Relaxed structures from a DFT study of Mn substituting for Al at the coincidence interface of Al3Sc(111) with two sheets of graphene

They can include metastable forms and reference structures, such as a clean host or a free molecule. Learned potentials proposed many of the starting structures, and made any amorphous part.

A periodic cell (Al80MnSc27, net moment 3.5 μB), relaxed in r2SCAN+rVV10:
108
Lattice="12.2402 0 0 0 12.2402 0 0 0 12.2402" pbc="T T T"
Sc 4.079 0.001 0.002
Sc 8.161 0.001 0.002
Al 1.999 2.04 0.039
Al 6.121 2.04 0.002
Al 10.242 2.04 0.04
Sc 4.08 4.079 0.002
Sc 8.162 4.079 0.002
Al 2.044 6.119 0.004
Al 6.121 6.119 0.002
Al 10.197 6.119 0.003
Sc 0.001 8.16 0.003
Sc 4.079 8.16 0.002
Sc 8.162 8.16 0.001
Al 2.044 10.201 0.004
Al 6.121 10.201 0.002
Al 10.197 10.201 0.003
Al 1.997 0.042 2.041
Al 6.121 0 2.04
Al 10.244 0.043 2.04
Mn 0.001 2.04 2.04
Al 4.082 2.04 2.041
Al 8.159 2.04 2.04
Al 1.998 4.037 2.041
Al 10.245 4.037 2.04
Al 6.121 4.079 2.04
Al 0.001 6.115 2.04
Al 4.074 6.114 2.04
Al 8.167 6.114 2.04
Al 2.042 8.16 2.041
Al 6.121 8.16 2.04
Al 10.2 8.16 2.04
Al 0.001 10.205 2.041
Al 4.074 10.206 2.04
Al 8.167 10.206 2.04
Al 2 2.039 4.04
Al 10.242 2.04 4.041
Sc 4.08 0.001 4.079
Sc 8.162 0.001 4.079
Al 6.121 2.04 4.079
Sc 0.001 4.112 4.114
Sc 4.08 4.079 4.079
Sc 8.163 4.079 4.079
Al 2.044 6.119 4.078
Al 6.121 6.119 4.078
Al 10.198 6.119 4.077
Sc 0.001 8.16 4.078
Sc 4.079 8.16 4.08
Sc 8.162 8.16 4.079
Al 2.044 10.201 4.078
Al 6.121 10.2 4.079
Al 10.198 10.201 4.077
Sc 0 12.208 4.114
Al 2.044 0.004 6.119
Al 6.121 0.001 6.12
Al 10.197 0.003 6.12
Al 0 2.04 6.117
Al 4.074 2.04 6.115
Al 8.167 2.04 6.115
Al 2.044 4.076 6.12
Al 6.121 4.078 6.12
Al 10.198 4.077 6.12
Al 0.001 6.126 6.127
Al 4.082 6.12 6.121
Al 8.159 6.119 6.121
Al 2.042 8.16 6.122
Al 6.121 8.16 6.119
Al 10.2 8.16 6.121
Al 0.001 10.194 6.127
Al 4.082 10.2 6.12
Al 8.159 10.2 6.12
Sc 0.001 0.002 8.161
Sc 4.08 0.001 8.16
Sc 8.162 0.001 8.16
Al 2.043 2.04 8.16
Al 6.121 2.04 8.161
Al 10.199 2.04 8.161
Sc 0 4.078 8.16
Sc 4.08 4.079 8.161
Sc 8.162 4.079 8.16
Al 2.043 6.121 8.16
Al 6.121 6.119 8.161
Al 10.199 6.121 8.161
Sc 0.001 8.16 8.161
Sc 4.086 8.16 8.16
Sc 8.156 8.16 8.161
Al 2.043 10.199 8.16
Al 6.121 10.201 8.16
Al 10.199 10.199 8.161
Al 2.044 0.003 10.201
Al 6.121 0.002 10.201
Al 10.197 0.004 10.201
Al 0.001 2.04 10.204
Al 4.074 2.04 10.206
Al 8.168 2.04 10.206
Al 2.044 4.077 10.201
Al 6.121 4.079 10.201
Al 10.197 4.076 10.201
Al 0 6.126 10.194
Al 4.083 6.12 10.2
Al 8.159 6.12 10.2
Al 2.042 8.16 10.2
Al 6.12 8.16 10.202
Al 10.2 8.16 10.199
Al 0 10.194 10.194
Al 4.083 10.201 10.2
Al 8.159 10.2 10.2
Sc 0.001 4.112 12.207
Sc 0.001 12.208 12.207

A periodic cell (Al53C64MnSc18, net moment 4 μB), relaxed in r2SCAN+rVV10 with the first 44 atoms held:
136
Lattice="8.6554 4.9972 0 -8.6554 4.9972 0 0 0 22.6063" pbc="T T T"
C -0.731 1.244 16.466
C 2.155 1.244 16.472
C -2.894 2.493 16.453
C -0.009 2.493 16.47
C 1.433 2.492 16.475
C 4.319 2.493 16.47
C -5.058 3.741 16.466
C -2.172 3.741 16.467
C -0.73 3.742 16.472
C 2.155 3.742 16.477
C 3.598 3.743 16.466
C 6.482 3.743 16.467
C -7.221 4.992 16.475
C -4.337 4.991 16.477
C -2.893 4.991 16.479
C -0.01 4.992 16.477
C 1.433 4.992 16.479
C 4.319 4.992 16.453
C 5.761 4.992 16.453
C 8.646 4.992 16.477
C -5.058 6.242 16.475
C -2.172 6.242 16.477
C -0.73 6.241 16.475
C 2.155 6.242 16.467
C 3.598 6.241 16.453
C 6.482 6.241 16.453
C -2.894 7.49 16.472
C -0.008 7.489 16.477
C 1.434 7.49 16.472
C 4.319 7.49 16.453
C -0.73 8.739 16.479
C 2.155 8.739 16.47
Al -2.2 2.061 20.087
Al 0.738 2.064 20.078
Al -6.503 4.604 20.078
Al -0.728 4.604 20.079
Al 5.04 4.607 20.087
Al -5.081 7.057 20.078
Al -2.149 7.057 20.079
Al 0.686 7.061 20.079
Al 3.625 7.058 20.087
Sc -3.615 4.575 20.22
Sc 2.155 4.575 20.22
Sc 7.925 4.575 20.22
Al -0.737 1.251 2.307
Sc 2.147 1.254 2.305
Al -5.06 3.757 2.308
Al -2.179 3.758 2.314
Al 0.704 3.755 2.312
Al 3.592 3.752 2.301
Al 6.479 3.754 2.311
Al -3.621 6.25 2.309
Sc -0.736 6.251 2.312
Al 2.146 6.255 2.312
Sc 5.033 6.253 2.306
Al 0.702 8.748 2.314
Sc 2.164 4.58 4.644
Al -2.18 2.093 4.664
Al 0.704 2.095 4.67
Al 3.59 2.089 4.671
Al -6.51 4.588 4.663
Sc -3.622 4.592 4.677
Al -0.718 4.608 4.718
Al 5.034 4.588 4.671
Sc 7.916 4.588 4.678
Al -2.18 7.087 4.676
Al 0.697 7.06 4.718
Al 3.588 7.087 4.671
Sc -0.763 2.894 7.007
Sc 5.022 2.932 7.007
Al 3.517 5.42 7.05
Sc 2.164 7.961 7.007
Al 0.674 0.413 7.058
Al -3.627 2.96 7.056
Al 2.114 2.995 7.051
Al -5.037 5.429 7.057
Al -2.162 5.418 7.079
Mn 0.698 5.429 7.091
Al 6.483 5.396 7.058
Al -0.723 7.911 7.08
Sc 2.132 1.271 9.348
Sc 5.016 6.269 9.348
Al 0.717 3.793 9.435
Al 2.125 6.231 9.431
Al -0.755 1.24 9.486
Al -5.056 3.786 9.486
Al -2.227 3.782 9.506
Al 3.548 3.783 9.481
Al 6.483 3.803 9.491
Al -3.656 6.234 9.497
Sc -0.775 6.28 9.468
Al 0.663 8.788 9.499
C 0.119 0.15 13.123
C -2.043 1.4 13.109
C 0.84 1.4 13.11
C 2.283 1.4 13.103
C -1.322 2.649 13.114
C 4.448 2.65 13.116
C -4.209 2.651 13.108
C 0.119 2.65 13.115
C 3.005 2.651 13.109
C -6.372 3.899 13.12
C -3.486 3.899 13.116
C -2.045 3.898 13.117
C 0.842 3.898 13.12
C 2.283 3.899 13.119
C 5.169 3.898 13.116
C 6.611 3.899 13.124
C -5.65 5.147 13.111
C -4.208 5.148 13.118
C -1.323 5.148 13.123
C 0.12 5.148 13.126
C 3.004 5.148 13.118
C 4.447 5.147 13.108
C 7.333 5.147 13.121
C -3.487 6.397 13.119
C -2.044 6.398 13.124
C 0.842 6.397 13.13
C 2.284 6.397 13.124
C 5.169 6.397 13.099
C -1.322 7.647 13.129
C 0.12 7.647 13.133
C 3.004 7.646 13.118
C 0.841 8.896 13.127
Al 0.73 0.43 22.52
Al -3.619 2.89 22.522
Al 2.151 2.885 22.519
Al -5.082 5.427 22.518
Al -2.154 5.428 22.521
Al 0.687 5.428 22.52
Al 3.618 5.43 22.518
Al 6.46 5.428 22.52
Al -0.734 7.885 22.521
Sc -0.734 2.918 22.585
Sc 5.037 2.916 22.581
Sc 2.15 7.913 22.585

A periodic cell (Al53C64MnSc18, net moment 4 μB), relaxed in r2SCAN+rVV10 with the first 44 atoms held:
136
Lattice="8.6554 4.9972 0 -8.6554 4.9972 0 0 0 22.6063" pbc="T T T"
C -0.731 1.244 16.466
C 2.155 1.244 16.472
C -2.894 2.493 16.453
C -0.009 2.493 16.47
C 1.433 2.492 16.475
C 4.319 2.493 16.47
C -5.058 3.741 16.466
C -2.172 3.741 16.467
C -0.73 3.742 16.472
C 2.155 3.742 16.477
C 3.598 3.743 16.466
C 6.482 3.743 16.467
C -7.221 4.992 16.475
C -4.337 4.991 16.477
C -2.893 4.991 16.479
C -0.01 4.992 16.477
C 1.433 4.992 16.479
C 4.319 4.992 16.453
C 5.761 4.992 16.453
C 8.646 4.992 16.477
C -5.058 6.242 16.475
C -2.172 6.242 16.477
C -0.73 6.241 16.475
C 2.155 6.242 16.467
C 3.598 6.241 16.453
C 6.482 6.241 16.453
C -2.894 7.49 16.472
C -0.008 7.489 16.477
C 1.434 7.49 16.472
C 4.319 7.49 16.453
C -0.73 8.739 16.479
C 2.155 8.739 16.47
Al -2.2 2.061 20.087
Al 0.738 2.064 20.078
Al -6.503 4.604 20.078
Al -0.728 4.604 20.079
Al 5.04 4.607 20.087
Al -5.081 7.057 20.078
Al -2.149 7.057 20.079
Al 0.686 7.061 20.079
Al 3.625 7.058 20.087
Sc -3.615 4.575 20.22
Sc 2.155 4.575 20.22
Sc 7.925 4.575 20.22
Al -0.739 1.255 2.315
Sc 2.149 1.252 2.306
Al -5.063 3.75 2.313
Al -2.179 3.751 2.311
Al 0.713 3.755 2.307
Al 3.589 3.756 2.308
Al 6.48 3.755 2.31
Sc -0.733 6.25 2.307
Al -3.62 6.255 2.302
Al 2.154 6.252 2.315
Sc 5.036 6.251 2.312
Al 0.7 8.752 2.306
Sc -3.621 4.609 4.646
Al -2.206 2.098 4.718
Al 0.705 2.089 4.665
Al 3.591 2.092 4.672
Al -6.505 4.585 4.67
Al -0.738 4.585 4.669
Sc 2.151 4.59 4.678
Al 5.034 4.589 4.674
Sc 7.916 4.59 4.677
Al -2.178 7.089 4.672
Al 0.709 7.087 4.664
Al 3.621 7.095 4.719
Sc -0.697 2.926 7.009
Sc 5.033 2.919 7.008
Sc 2.107 7.923 7.008
Al 0.681 0.413 7.057
Mn -3.622 2.93 7.091
Al 2.167 2.955 7.058
Al -5.028 5.368 7.053
Al -2.219 5.367 7.054
Al 0.73 5.411 7.059
Al 3.594 5.447 7.081
Al 6.47 5.446 7.08
Al -0.757 7.953 7.058
Sc 2.147 1.256 9.349
Sc -0.74 6.254 9.348
Al -5.03 3.766 9.431
Al -2.215 3.766 9.44
Al -0.734 1.223 9.5
Al 0.729 3.769 9.496
Al 3.548 3.757 9.485
Al -3.623 6.224 9.495
Al 2.143 6.221 9.507
Sc 5.032 6.229 9.469
Al -2.142 8.754 9.493
Al 0.679 8.767 9.494
C 0.08 0.06 13.124
C -2.081 1.31 13.108
C 0.801 1.31 13.112
C 2.245 1.31 13.104
C -4.248 2.561 13.104
C -1.361 2.56 13.117
C 0.08 2.56 13.119
C 2.967 2.561 13.111
C 4.409 2.56 13.118
C -6.411 3.808 13.12
C -3.525 3.809 13.114
C -2.083 3.809 13.121
C 0.802 3.809 13.126
C 2.244 3.809 13.123
C 5.131 3.808 13.118
C 6.573 3.809 13.127
C -5.688 5.057 13.109
C -4.246 5.058 13.116
C -1.361 5.058 13.13
C 0.081 5.058 13.135
C 2.965 5.058 13.12
C 4.408 5.057 13.107
C 7.295 5.057 13.122
C -3.525 6.307 13.121
C -2.083 6.307 13.131
C 0.802 6.307 13.137
C 2.244 6.307 13.127
C 5.13 6.307 13.095
C -1.361 7.556 13.136
C 0.081 7.557 13.139
C 2.965 7.557 13.118
C 0.802 8.806 13.129
Al 0.73 0.43 22.52
Al -3.618 2.886 22.521
Al 2.152 2.888 22.519
Al -5.083 5.428 22.518
Al -2.151 5.429 22.518
Al 0.691 5.426 22.52
Al 3.617 5.428 22.521
Al 6.461 5.427 22.522
Al -0.733 7.885 22.52
Sc -0.733 2.915 22.584
Sc 5.038 2.916 22.581
Sc 2.153 7.913 22.584

A periodic cell (Al53C64MnSc18, net moment 4 μB), relaxed in r2SCAN+rVV10 with the first 44 atoms held:
136
Lattice="8.6554 4.9972 0 -8.6554 4.9972 0 0 0 22.6063" pbc="T T T"
C -0.731 1.244 16.466
C 2.155 1.244 16.472
C -2.894 2.493 16.453
C -0.009 2.493 16.47
C 1.433 2.492 16.475
C 4.319 2.493 16.47
C -5.058 3.741 16.466
C -2.172 3.741 16.467
C -0.73 3.742 16.472
C 2.155 3.742 16.477
C 3.598 3.743 16.466
C 6.482 3.743 16.467
C -7.221 4.992 16.475
C -4.337 4.991 16.477
C -2.893 4.991 16.479
C -0.01 4.992 16.477
C 1.433 4.992 16.479
C 4.319 4.992 16.453
C 5.761 4.992 16.453
C 8.646 4.992 16.477
C -5.058 6.242 16.475
C -2.172 6.242 16.477
C -0.73 6.241 16.475
C 2.155 6.242 16.467
C 3.598 6.241 16.453
C 6.482 6.241 16.453
C -2.894 7.49 16.472
C -0.008 7.489 16.477
C 1.434 7.49 16.472
C 4.319 7.49 16.453
C -0.73 8.739 16.479
C 2.155 8.739 16.47
Al -2.2 2.061 20.087
Al 0.738 2.064 20.078
Al -6.503 4.604 20.078
Al -0.728 4.604 20.079
Al 5.04 4.607 20.087
Al -5.081 7.057 20.078
Al -2.149 7.057 20.079
Al 0.686 7.061 20.079
Al 3.625 7.058 20.087
Sc -3.615 4.575 20.22
Sc 2.155 4.575 20.22
Sc 7.925 4.575 20.22
Al -0.735 1.253 2.31
Sc 2.149 1.254 2.312
Al -5.066 3.755 2.313
Al -2.177 3.753 2.301
Al 0.71 3.755 2.311
Al 3.588 3.751 2.315
Al 6.481 3.757 2.308
Al 2.149 6.249 2.307
Al -3.624 6.255 2.312
Sc -0.737 6.254 2.306
Sc 5.033 6.252 2.306
Al 0.706 8.755 2.314
Sc -3.606 4.58 4.644
Al -2.18 2.09 4.671
Al 0.706 2.091 4.676
Al -6.487 4.609 4.718
Al -0.735 4.589 4.672
Sc 2.147 4.588 4.679
Al 5.031 4.588 4.664
Sc 7.92 4.593 4.678
Al -5.072 7.061 4.718
Al -2.182 7.087 4.672
Al 0.706 7.091 4.665
Al 3.59 7.092 4.671
Sc -0.747 2.933 7.008
Sc 5.05 2.964 7.008
Sc 2.123 7.891 7.007
Al 0.725 0.421 7.08
Al 2.163 2.914 7.08
Al -3.655 2.996 7.051
Mn -5.071 5.43 7.092
Al -2.253 5.421 7.051
Al 0.714 5.397 7.059
Al 3.56 5.411 7.059
Al 6.504 5.43 7.058
Al -0.741 7.958 7.057
Sc -0.752 6.269 9.348
Sc 5.019 6.269 9.349
Al -5.05 3.794 9.428
Al -3.642 6.232 9.435
Al -0.77 1.236 9.487
Sc 2.112 1.284 9.47
Al -2.218 3.784 9.49
Al 0.714 3.804 9.492
Al 3.547 3.792 9.494
Al 6.486 3.786 9.494
Al 2.132 6.24 9.494
Al 0.659 8.781 9.504
C 0.05 0.066 13.122
C -2.112 1.316 13.11
C 0.77 1.316 13.109
C 2.214 1.316 13.1
C -4.278 2.566 13.108
C -1.392 2.566 13.118
C 0.05 2.566 13.119
C 2.936 2.567 13.11
C 4.379 2.566 13.119
C -6.442 3.814 13.12
C -3.556 3.815 13.117
C -2.114 3.815 13.121
C 0.772 3.815 13.126
C 2.214 3.816 13.123
C 5.1 3.814 13.119
C 6.542 3.815 13.125
C -5.719 5.062 13.107
C -4.277 5.064 13.117
C -1.392 5.064 13.13
C 0.05 5.064 13.135
C 2.935 5.064 13.122
C 4.377 5.063 13.11
C 7.264 5.063 13.122
C -3.556 6.313 13.122
C -2.114 6.313 13.131
C 0.772 6.313 13.136
C 2.214 6.313 13.127
C 5.099 6.313 13.101
C -1.392 7.562 13.134
C 0.05 7.562 13.137
C 2.935 7.562 13.119
C 0.772 8.811 13.128
Al 0.731 0.431 22.52
Al -3.619 2.886 22.52
Al 2.152 2.888 22.521
Al -5.083 5.428 22.52
Al -2.152 5.43 22.518
Al 0.689 5.428 22.519
Al 3.615 5.427 22.521
Al 6.459 5.427 22.52
Al -0.733 7.887 22.522
Sc -0.732 2.917 22.581
Sc 5.036 2.916 22.585
Sc 2.151 7.916 22.585

A periodic cell (Al53C64MnSc18, net moment 4.1 μB), relaxed in r2SCAN+rVV10 with the first 44 atoms held:
136
Lattice="8.6554 4.9972 0 -8.6554 4.9972 0 0 0 22.6063" pbc="T T T"
C -0.731 1.244 16.466
C 2.155 1.244 16.472
C -2.894 2.493 16.453
C -0.009 2.493 16.47
C 1.433 2.492 16.475
C 4.319 2.493 16.47
C -5.058 3.741 16.466
C -2.172 3.741 16.467
C -0.73 3.742 16.472
C 2.155 3.742 16.477
C 3.598 3.743 16.466
C 6.482 3.743 16.467
C -7.221 4.992 16.475
C -4.337 4.991 16.477
C -2.893 4.991 16.479
C -0.01 4.992 16.477
C 1.433 4.992 16.479
C 4.319 4.992 16.453
C 5.761 4.992 16.453
C 8.646 4.992 16.477
C -5.058 6.242 16.475
C -2.172 6.242 16.477
C -0.73 6.241 16.475
C 2.155 6.242 16.467
C 3.598 6.241 16.453
C 6.482 6.241 16.453
C -2.894 7.49 16.472
C -0.008 7.489 16.477
C 1.434 7.49 16.472
C 4.319 7.49 16.453
C -0.73 8.739 16.479
C 2.155 8.739 16.47
Al -2.2 2.061 20.087
Al 0.738 2.064 20.078
Al -6.503 4.604 20.078
Al -0.728 4.604 20.079
Al 5.04 4.607 20.087
Al -5.081 7.057 20.078
Al -2.149 7.057 20.079
Al 0.686 7.061 20.079
Al 3.625 7.058 20.087
Sc -3.615 4.575 20.22
Sc 2.155 4.575 20.22
Sc 7.925 4.575 20.22
Al -0.735 1.253 2.316
Sc 2.149 1.255 2.308
Al -5.063 3.754 2.312
Al -2.181 3.754 2.313
Al 0.709 3.753 2.314
Al 3.59 3.755 2.31
Al 6.479 3.755 2.313
Al -3.62 6.251 2.309
Sc -0.735 6.25 2.308
Al 2.149 6.251 2.31
Sc 5.036 6.252 2.309
Al 0.703 8.752 2.311
Al -2.181 2.09 4.677
Al 0.709 2.089 4.679
Al 3.591 2.091 4.67
Al -6.508 4.592 4.674
Sc -3.626 4.59 4.679
Al -0.737 4.59 4.676
Sc 2.151 4.59 4.679
Al 5.035 4.592 4.675
Sc 7.918 4.59 4.688
Al -2.18 7.086 4.67
Al 0.708 7.087 4.669
Al 3.593 7.087 4.671
Sc -0.739 2.927 7.018
Sc 5.032 2.921 7.006
Sc 2.145 7.92 7.005
Al 0.685 0.42 7.096
Al -3.628 2.952 7.069
Al 2.15 2.952 7.067
Al -5.049 5.413 7.067
Al -2.207 5.411 7.071
Al 0.727 5.413 7.069
Al 3.569 5.411 7.069
Al 6.49 5.417 7.097
Al -0.739 7.951 7.069
Mn -0.741 1.241 9.447
Sc 2.175 1.272 9.395
Sc -0.741 6.275 9.372
Sc 4.999 6.269 9.395
Al -5.046 3.787 9.483
Al -2.23 3.78 9.471
Al 0.749 3.783 9.469
Al 3.564 3.788 9.485
Al 6.492 3.799 9.492
Al -3.608 6.241 9.509
Al 2.129 6.242 9.506
Al 0.683 8.797 9.488
C 0.073 0.063 13.113
C -2.089 1.313 13.097
C 0.794 1.313 13.1
C 2.238 1.313 13.095
C -4.255 2.564 13.102
C -1.368 2.563 13.105
C 0.073 2.563 13.107
C 2.96 2.564 13.104
C 4.402 2.563 13.114
C -6.418 3.811 13.117
C -3.532 3.812 13.111
C -2.091 3.812 13.113
C 0.796 3.812 13.117
C 2.237 3.813 13.116
C 5.123 3.811 13.112
C 6.565 3.812 13.119
C -5.695 5.06 13.105
C -4.253 5.061 13.114
C -1.368 5.061 13.123
C 0.074 5.061 13.126
C 2.958 5.061 13.116
C 4.4 5.06 13.103
C 7.287 5.06 13.111
C -3.532 6.31 13.118
C -2.09 6.311 13.126
C 0.795 6.31 13.131
C 2.237 6.31 13.123
C 5.123 6.31 13.091
C -1.368 7.56 13.127
C 0.074 7.56 13.13
C 2.958 7.56 13.116
C 0.795 8.809 13.122
Al 0.732 0.431 22.519
Al -3.618 2.887 22.521
Al 2.151 2.886 22.52
Al -5.082 5.426 22.52
Al -2.153 5.428 22.52
Al 0.69 5.427 22.521
Al 3.617 5.427 22.52
Al 6.46 5.426 22.521
Al -0.733 7.884 22.521
Sc -0.732 2.916 22.588
Sc 5.037 2.915 22.582
Sc 2.153 7.913 22.582

A periodic cell (Al53C64MnSc18, net moment 4 μB), relaxed in r2SCAN+rVV10 with the first 44 atoms held:
136
Lattice="8.6554 4.9972 0 -8.6554 4.9972 0 0 0 22.6063" pbc="T T T"
C -0.731 1.244 16.466
C 2.155 1.244 16.472
C -2.894 2.493 16.453
C -0.009 2.493 16.47
C 1.433 2.492 16.475
C 4.319 2.493 16.47
C -5.058 3.741 16.466
C -2.172 3.741 16.467
C -0.73 3.742 16.472
C 2.155 3.742 16.477
C 3.598 3.743 16.466
C 6.482 3.743 16.467
C -7.221 4.992 16.475
C -4.337 4.991 16.477
C -2.893 4.991 16.479
C -0.01 4.992 16.477
C 1.433 4.992 16.479
C 4.319 4.992 16.453
C 5.761 4.992 16.453
C 8.646 4.992 16.477
C -5.058 6.242 16.475
C -2.172 6.242 16.477
C -0.73 6.241 16.475
C 2.155 6.242 16.467
C 3.598 6.241 16.453
C 6.482 6.241 16.453
C -2.894 7.49 16.472
C -0.008 7.489 16.477
C 1.434 7.49 16.472
C 4.319 7.49 16.453
C -0.73 8.739 16.479
C 2.155 8.739 16.47
Al -2.2 2.061 20.087
Al 0.738 2.064 20.078
Al -6.503 4.604 20.078
Al -0.728 4.604 20.079
Al 5.04 4.607 20.087
Al -5.081 7.057 20.078
Al -2.149 7.057 20.079
Al 0.686 7.061 20.079
Al 3.625 7.058 20.087
Sc -3.615 4.575 20.22
Sc 2.155 4.575 20.22
Sc 7.925 4.575 20.22
Al -0.737 1.253 2.312
Sc 2.149 1.254 2.307
Al -5.061 3.754 2.312
Al -2.181 3.754 2.315
Al 0.708 3.754 2.313
Al 3.589 3.753 2.309
Al 6.479 3.753 2.311
Al -3.62 6.249 2.311
Sc -0.735 6.249 2.308
Al 2.151 6.251 2.31
Sc 5.036 6.252 2.308
Al 0.705 8.751 2.308
Al -2.182 2.089 4.676
Al 0.709 2.089 4.676
Al 3.59 2.093 4.668
Al -6.509 4.587 4.669
Sc -3.623 4.589 4.686
Al -0.738 4.59 4.677
Sc 2.149 4.591 4.678
Al 5.033 4.588 4.67
Sc 7.917 4.587 4.678
Al -2.177 7.084 4.675
Al 0.705 7.087 4.67
Al 3.595 7.087 4.674
Sc -0.74 2.927 7.015
Sc 5.026 2.928 7.004
Sc 2.142 7.927 7.005
Al 0.68 0.413 7.066
Al -3.623 2.949 7.091
Al 2.146 2.956 7.067
Al -5.053 5.415 7.065
Al -2.198 5.413 7.092
Al 0.725 5.418 7.066
Al 3.567 5.414 7.065
Al 6.488 5.41 7.064
Al -0.742 7.95 7.065
Sc 2.151 1.259 9.373
Mn -2.2 3.771 9.445
Sc 5.017 6.235 9.391
Sc -0.723 6.285 9.391
Al -0.751 1.213 9.461
Al -5.028 3.762 9.477
Al 0.74 3.797 9.472
Al 3.554 3.76 9.497
Al 6.5 3.768 9.494
Al -3.608 6.229 9.488
Al 2.153 6.234 9.491
Al 0.686 8.787 9.504
C 0.077 0.082 13.118
C -2.085 1.331 13.1
C 0.798 1.331 13.104
C 2.242 1.332 13.099
C -4.251 2.582 13.101
C -1.364 2.581 13.102
C 0.078 2.582 13.108
C 2.964 2.582 13.108
C 4.406 2.581 13.116
C -6.414 3.83 13.117
C -3.529 3.831 13.105
C -2.087 3.83 13.103
C 0.8 3.83 13.116
C 2.241 3.831 13.118
C 5.127 3.829 13.115
C 6.569 3.83 13.122
C -5.691 5.079 13.106
C -4.25 5.08 13.113
C -1.364 5.08 13.114
C 0.078 5.08 13.123
C 2.962 5.079 13.118
C 4.404 5.079 13.106
C 7.291 5.079 13.116
C -3.528 6.329 13.117
C -2.086 6.329 13.123
C 0.799 6.329 13.13
C 2.241 6.329 13.123
C 5.127 6.328 13.093
C -1.364 7.578 13.128
C 0.078 7.578 13.131
C 2.962 7.578 13.116
C 0.799 8.827 13.124
Al 0.731 0.431 22.52
Al -3.618 2.887 22.521
Al 2.151 2.887 22.52
Al -5.082 5.427 22.52
Al -2.153 5.428 22.519
Al 0.689 5.427 22.519
Al 3.617 5.428 22.52
Al 6.459 5.428 22.52
Al -0.733 7.883 22.521
Sc -0.732 2.916 22.587
Sc 5.038 2.916 22.581
Sc 2.152 7.912 22.581

A periodic cell (Al53C64MnSc18, net moment 4.1 μB), relaxed in r2SCAN+rVV10 with the first 44 atoms held:
136
Lattice="8.6554 4.9972 0 -8.6554 4.9972 0 0 0 22.6063" pbc="T T T"
C -0.731 1.244 16.466
C 2.155 1.244 16.472
C -2.894 2.493 16.453
C -0.009 2.493 16.47
C 1.433 2.492 16.475
C 4.319 2.493 16.47
C -5.058 3.741 16.466
C -2.172 3.741 16.467
C -0.73 3.742 16.472
C 2.155 3.742 16.477
C 3.598 3.743 16.466
C 6.482 3.743 16.467
C -7.221 4.992 16.475
C -4.337 4.991 16.477
C -2.893 4.991 16.479
C -0.01 4.992 16.477
C 1.433 4.992 16.479
C 4.319 4.992 16.453
C 5.761 4.992 16.453
C 8.646 4.992 16.477
C -5.058 6.242 16.475
C -2.172 6.242 16.477
C -0.73 6.241 16.475
C 2.155 6.242 16.467
C 3.598 6.241 16.453
C 6.482 6.241 16.453
C -2.894 7.49 16.472
C -0.008 7.489 16.477
C 1.434 7.49 16.472
C 4.319 7.49 16.453
C -0.73 8.739 16.479
C 2.155 8.739 16.47
Al -2.2 2.061 20.087
Al 0.738 2.064 20.078
Al -6.503 4.604 20.078
Al -0.728 4.604 20.079
Al 5.04 4.607 20.087
Al -5.081 7.057 20.078
Al -2.149 7.057 20.079
Al 0.686 7.061 20.079
Al 3.625 7.058 20.087
Sc -3.615 4.575 20.22
Sc 2.155 4.575 20.22
Sc 7.925 4.575 20.22
Al -0.736 1.254 2.309
Sc 2.151 1.254 2.308
Al -5.062 3.755 2.312
Al -2.182 3.755 2.311
Al 0.707 3.754 2.311
Al 3.589 3.754 2.312
Al 6.479 3.753 2.313
Al -3.621 6.249 2.315
Sc -0.737 6.252 2.308
Al 2.15 6.251 2.309
Sc 5.035 6.25 2.307
Al 0.705 8.752 2.309
Al -2.178 2.089 4.668
Al 0.707 2.09 4.67
Al 3.589 2.089 4.676
Al -6.507 4.591 4.674
Sc -3.623 4.589 4.687
Al -0.739 4.591 4.673
Sc 2.144 4.59 4.678
Al 5.032 4.59 4.675
Sc 7.92 4.59 4.678
Al -2.177 7.085 4.678
Al 0.705 7.088 4.669
Al 3.589 7.086 4.669
Sc -0.741 2.922 7.004
Sc 5.031 2.927 7.016
Sc 2.146 7.918 7.004
Al 0.683 0.414 7.067
Al -3.624 2.953 7.069
Al 2.141 2.951 7.067
Al -5.051 5.417 7.095
Al -2.2 5.416 7.095
Al 0.721 5.412 7.066
Al 3.563 5.412 7.069
Al 6.496 5.413 7.068
Al -0.735 7.949 7.067
Sc 2.113 1.271 9.392
Mn -3.625 6.24 9.448
Sc -0.71 6.267 9.393
Sc 5.029 6.274 9.374
Al -0.758 1.242 9.498
Al -5.049 3.799 9.482
Al -2.203 3.8 9.489
Al 0.723 3.785 9.489
Al 3.537 3.777 9.461
Al 6.52 3.781 9.467
Al 2.161 6.24 9.504
Al 0.681 8.784 9.489
C 0.09 0.067 13.119
C -2.072 1.317 13.106
C 0.81 1.317 13.107
C 2.254 1.317 13.097
C -4.238 2.568 13.104
C -1.352 2.567 13.115
C 0.09 2.567 13.116
C 2.976 2.567 13.101
C 4.418 2.567 13.103
C -6.402 3.815 13.117
C -3.516 3.816 13.112
C -2.074 3.815 13.117
C 0.812 3.816 13.121
C 2.253 3.816 13.116
C 5.14 3.815 13.107
C 6.582 3.816 13.116
C -5.679 5.064 13.104
C -4.237 5.064 13.107
C -1.352 5.064 13.122
C 0.09 5.065 13.128
C 2.975 5.065 13.115
C 4.417 5.064 13.102
C 7.304 5.064 13.117
C -3.516 6.314 13.103
C -2.073 6.314 13.115
C 0.812 6.314 13.129
C 2.254 6.314 13.122
C 5.14 6.314 13.095
C -1.352 7.564 13.122
C 0.09 7.564 13.129
C 2.975 7.563 13.115
C 0.812 8.813 13.123
Al 0.733 0.43 22.519
Al -3.618 2.887 22.521
Al 2.153 2.886 22.52
Al -5.081 5.426 22.52
Al -2.153 5.428 22.519
Al 0.689 5.426 22.52
Al 3.617 5.428 22.52
Al 6.46 5.426 22.521
Al -0.734 7.884 22.52
Sc -0.731 2.916 22.582
Sc 5.038 2.915 22.587
Sc 2.151 7.913 22.581
